Computed values

formula; symmetry; case; theory; remark; result
NbCoPb; F-43m; on the lattice of NbIrPb; rSCAN; -; computed smallest valence-to-conduction band gap at the same k-point 1.330 eV
rhombohedral ErAlO3; No. 167; -; rigid-ion Morse (force field); without LO-TO splitting; highest-frequency Γ mode without LO–TO splitting 907 cm⁻¹
Ba3S2Te; P-3m1; on the lattice of Pb3S2Te; r2SCAN; without LO-TO splitting; highest-frequency Γ mode without LO–TO splitting 273 cm⁻¹
trigonal Li3YSc2S3Te3; No. 157; +0.8% biaxial strain in the (10-10) plane; r2SCAN; -; V/N 25.1 Å^3/atom
rhombohedral LaHBrI; No. 160; at 2 GPa; r2SCAN; -; computed band gap 3.67 eV
ZrTiO4Br4; C2; -; HSE06+D3(BJ); doubtful; CBM effective mass 4.38 m₀
cubic Lu3GaN; No. 221; -; PBEsol; -; computed band gap 0.00 eV
trigonal ZrHfS3Se; No. 156; -; rVV10; -; CBM effective mass 0.69 m₀
Cd3Pt4Ag; I4/mmm; -; r2SCAN; -; electronic density of states near the Fermi level (within about 0.2 eV) 0.286 states/eV per atom
tetragonal GdTeSe2O; No. 129; -; PBEsol; -; V/N 21.9 Å^3/atom
orthorhombic Ag2CdSnS2Se2; No. 42; -; r2SCAN; doubtful: two programs disagree under PBEsol; "lattice thermal conductivity (κxx + κyy + κzz)/3 at 300 K 0.806 W m-1 K-1; Tr(κL)/3 at 300 K with zero isotopic mass variance 0.809 W m-1 K-1"
rhombohedral BaIr; No. 166; -; HSE06; doubtful; DOS spin polarization near EF -23.65 %
monoclinic SnSi3CGe3; No. 6; -; PBEsol; -; B0 81 GPa
Al3BN4; P-43m; -; r2SCAN; -; "lattice parameter along the a axis 4.192 Å; density 3.330 g/cc; ⟨dNN⟩ 1.739 Å; shortest B–neighbor distance in the first coordination shell 1.658 Å; first-shell B bond distance (max.) 1.658 Å"
cubic CuZnBi; No. 216; on the lattice of CuSnBi; HSE06; -; "electronic density of states near the Fermi level (within about 0.2 eV) 0.352 states/eV per atom; mean carrier speed at the Fermi energy 10.12 10⁵ m/s"
trigonal Ta2NbSiC4; No. 156; -; MACE-MPA-0 (machine-learned potential); -; "Hill-averaged shear modulus GH 41.01 GPa; Hill-averaged Young's modulus 113.5 GPa; elastic stiffness constant C11 231.3 GPa; elastic stiffness constant C12 126.8 GPa; elastic stiffness constant C13 126.9 GPa; elastic stiffness constant C33 245.5 GPa"
Ag3BiSe4; C2/m; -; MACE-MPA-0 (machine-learned potential); -; "Hill-averaged shear modulus GH 11.32 GPa; Hill-averaged Young's modulus 31.49 GPa; νH 0.391; longitudinal wave velocity of the polycrystalline aggregate 2.926 km s⁻¹; transverse elastic wave velocity in the polycrystal 1.237 km s⁻¹; θD from the mean sound velocity 144.7 K"
triclinic GePSe; No. 2; -; r²SCAN+D3(BJ); -; computed band gap 0.65 eV
monoclinic CaInLiS3; No. 12; -; PET-MAD-S 1.6 (machine-learned potential); -; B0 61 GPa
hexagonal Pt3Au; No. 187; -; r2SCAN; -; "ab-plane electron-phonon resistivity at 300 K 13.73 μΩ·cm; phonon-limited resistivity along the c axis at 300 K 26.48 μΩ·cm; electron-phonon coupling strength λ 0.603; electronic MFP λe (T = 300 K) 5.015 nm"
rhombohedral CdTiBr6; No. 148; -; r2SCAN; -; CBM effective mass 1.28 m₀
tetragonal HfZr2SiO8; No. 121; -; PBEsol; -; "elastic stiffness constant C33 356.4 GPa; elastic stiffness constant C44 13.46 GPa; largest normal-mode wavenumber at the simulation cell's Brillouin-zone center 828.5 cm⁻¹; E_mix (ref. Zr3SiO8 and Hf3SiO8, both I-42m) -0.975 meV atom⁻¹; νH 0.402"
tetragonal Al2GeSe; No. 122; +2% biaxial strain in the (001) plane; SevenNet-0 (machine-learned potential); -; V/N 24.1 Å^3/atom
tetragonal FeS; No. 129; +2% uniaxial strain along [100]; LDA; -; lowest ω_opt(Γ) (< 0 if imaginary) 263.0 cm⁻¹
tetragonal Na2Fe2OS2; No. 139; -; HSE06; -; total magnetic moment per atom 1.14 μ_B/atom
cubic FeIr7; No. 225; at 15 GPa; r2SCAN; "not the ground state; without LO-TO splitting"; highest-frequency Γ mode without LO–TO splitting 235 cm⁻¹
BaAl2Te4; Cccm; -; PBEsol; -; E_form -0.86 eV per atom
HfS2; P21/c; -; HSE06; doubtful: it includes the strain energy of another functional's geometry; E_form -1.64 eV per atom
W4S3Se5; P3m1; -; HISS; -; computed smallest valence-to-conduction band gap at the same k-point 1.086 eV
cubic Cu7Si; No. 225; +0.5% uniaxial strain along [110]; HSE06; -; V/N 12.0 Å^3/atom
tetragonal CaIr2SiSn; No. 107; -; PET-OMAD-S (machine-learned potential); -; lowest ω_opt(Γ) (< 0 if imaginary) 110.7 cm⁻¹
hexagonal KCaScF6; No. 174; -; PET-MAD-S 1.6 (machine-learned potential); -; lowest ω_opt(Γ) (< 0 if imaginary) 84.94 cm⁻¹